Simulation summary

| Crystal | Space group | Method | L* value | Color coordinate a* | b* | Chroma (C*ab) |
|---|---|---|---|---|---|---|
| Y2Pd2In | P4/mbm | r²SCAN | 75 | 2 | 0.00 | 2 |
| CrReO4 | C2/m, no. 12 | r²SCAN+U | 62 | -1 | 4 | 4 |